Calculated properties

## clean W(110) surface, surface W atom (bonded to 10 W, and to Si of the adsorbate; level with the adsorbate-free surface's top heavy atom) beside reacted Si(OEt)4 (split into C6H15O3Si (on W) and C2H5O (on W)), coverage 0.88 per nm²
PBEsol ΔSCF on r²SCAN+rVV10 geometries results
remark: its lab check passed, but had no case like this; other products may be lower
W 4f7/2 binding energy (referenced to the Fermi level, calibrated to one measured line): 30.90 eV
W 4f7/2 core-level shift with respect to the substrate line: -0.49 eV